DFT results

Sr2Fe2OSe2F2 (1 0 0) (I4/mmm, no. 139), 4.0 Å film; DFT (r2SCAN); VBM depth below vacuum: 4.42 eV
Ni3Si (Pm-3m, no. 221), beryllium incorporated on the nickel sublattice (BeNi), 1 in 24; hybrid DFT (HSE06); mean density of states in a window of roughly ±0.4 eV centred on EF: 0.229 states/eV per atom
Zr8C3N2 (C2/m, no. 12), neutral oxygen at an interstitial site (O_i), 26-atom cell; DFT (r2SCAN); largest atomic shift in the host crystal: 0.076 Å
Sc3Pd2In3 (10-10) (P-62m, no. 189), 6.4 Å film; DFT (PBEsol); theoretical bandgap: 0.00 eV
SrSnO3 (Imma, no. 74), calcium incorporated on the strontium sublattice (CaSr), 1 in 6; hybrid DFT (HSE06) (remark: doubtful: it includes the strain energy of another functional's geometry); substitution energy: 0.09 eV
MgAgP (F-43m, no. 216), neutral antisite phosphorus on the magnesium sublattice (PMg), 24-atom cell, from the pure elements; MACE-MPA-0 (machine-learned potential); defect formation energy: 2.85 eV
CaTaGe (P4/nmm, no. 129); DFT (r2SCAN); a-axis length: 4.057 Å; unit cell dimension c: 7.999 Å; mass per unit volume: 7.408 g cm⁻³; average nearest-neighbour interatomic distance: 2.838 Å; shortest interatomic distance: 2.757 Å
Zr2CoGa (1 1 0) (P21/m, no. 11), 9.1 Å film; DFT (r2SCAN); average nearest-neighbour interatomic distance: 2.525 Å; film thickness t from the outermost nuclear positions: 8.979 Å; shortest interatomic distance: 2.398 Å
Sr4BiBr5 (0 1 0) (C2/m, no. 12), 9.2 Å film; DFT (PBEsol); theoretical bandgap: 0.89 eV
Sn3Ge4Te7 (Cm, no. 8); DFT (PBEsol); a-axis length: 7.413 Å; b-axis lattice constant: 4.276 Å; unit cell dimension c: 25.10 Å
monoclinic La2SiO5, titanium incorporated on the lanthanum sublattice (TiLa) (8-fold site), 1 in 8; hybrid DFT (HSE06) (remark: doubtful: two programs disagree under PBEsol); maximum local spin moment: 0.748 μ_B
Ca2Ni12P7 (P-6, no. 174), magnesium incorporated on the calcium sublattice (MgCa) (15-fold site), 1 in 4; rVV10 (remark: doubtful: it includes the strain energy of another functional's geometry); substitution energy: 1.53 eV
Be3ZnTe4 (P-43m, no. 215), arsenic incorporated on the tellurium sublattice (AsTe), 1 in 32; DFT (PBEsol); substitution energy: 1.10 eV
zinc-blende CdS, antimony incorporated on the cadmium sublattice (SbCd), 1 in 16; DFT (r2SCAN); a-axis length: 5.929 Å; average bond length at the dopant site (4 nearest neighbors): 2.683 Å; relative change in volume per atom: 2.337 %
SrCoAsO6 (P312, no. 149); r2SCAN+rVV10; maximum local spin moment: 1.333 μ_B
CoNiCu4 (P3m1), (11-20) surface, 7.5 Å film; DFT (PBEsol); mean density of states in a window of roughly ±0.2 eV centred on EF: 0.743 states/eV per atom; electron spin polarization in an energy window around EF: -53.99 %; maximum local spin moment: 1.863 μ_B
Zr5Cu2Al (I4/mmm, no. 139); DFT (PBEsol) (remark: without LO-TO splitting); highest-frequency Γ mode without LO–TO splitting: 264 cm^-1
Ga5AlPSb5 (P1, no. 1), arsenic incorporated on the antimony sublattice (AsSb) (site 5 of 5), 1 in 10; hybrid DFT (HSE06) (remark: doubtful: it includes the strain energy of another functional's geometry); substitution energy: -0.56 eV
Au5Zn2 (1 1 0) (C2/c, no. 15), 9.1 Å film; v2-sregTM; vacuum work function: 4.78 eV
Sr4Nb3O10 (I4/mmm, no. 139); HSE12s; mean density of states in a window of roughly ±0.4 eV centred on EF: 0.180 states/eV per atom
Ti2NiAu (1 1 0) (P4mm, no. 99), 8.9 Å film; HISS; vacuum work function: 4.42 eV
La3Pt2NiSn3 (P-62m, no. 189); hybrid DFT (HSE06); theoretical bandgap: 0.00 eV
NaLiTe (Pnma), (010) surface, 9.1 Å film; hybrid DFT (HSE06); average nearest-neighbour interatomic distance: 2.821 Å; film thickness t from the outermost nuclear positions: 6.876 Å; shortest interatomic distance: 2.692 Å
SrIrO4 (C2/c, no. 15); DFT (r2SCAN); a-axis length: 5.394 Å; b-axis lattice constant: 13.21 Å; unit cell dimension c: 5.028 Å; mass per unit volume: 6.378 g cm⁻³; cell angle beta (conventional cell): 91.97 degrees
Ca3Mg3In2 (10-10) (P-62m, no. 189), 20.8 Å film; DFT (PBEsol); mean density of states in a window of roughly ±0.2 eV centred on EF: 0.728 states/eV per atom
VW2B2 (P4/mbm, no. 127), carbon incorporated on the boron sublattice (C_B), 1 in 12; PBEsol+DMFT; largest long-lived d-shell local moment in the paramagnetic state: 0.155 μ_B; maximum equal-time d-shell moment: 1.734 μ_B
Ni2Si (P-62m); DFT (r2SCAN); formation enthalpy: -0.53 eV atom⁻¹ [lab value: Ni2Si (orthorhombic, Pnma): formation enthalpy -34.1 kcal/mol (298 K)]
BaSr2CaO4 (P4/mmm, no. 123); DFT (r2SCAN); formation enthalpy: -2.92 eV atom⁻¹
La6Al7 (R-3m); SOGGA; mean density of states in a window of roughly ±0.4 eV centred on EF: 0.730 states/eV per atom
TiV5 (1 0 0) (Cmmm, no. 65), 6.4 Å film; TM; theoretical bandgap: 0.00 eV
ZrS2Br2, Sb substituting for S (site 1 of 2) in a sheet, 25% Sb; hybrid DFT (HSE06); theoretical largest Eg near the Fermi energy: 0.964 eV; theoretical energy of the lowest unoccupied state relative to the highest occupied state: 0.964 eV; total spin magnetic moment of the cell: 1 μ_B; maximum local spin moment: 0.177 μ_B
AuCu2Sn3 (P63/mmc, no. 194), antimony incorporated on the tin sublattice (SbSn) (next to 3 Au and 3 Cu), 1 in 18; DFT (PBEsol); mean density of states in a window of roughly ±0.4 eV centred on EF: 0.327 states/eV per atom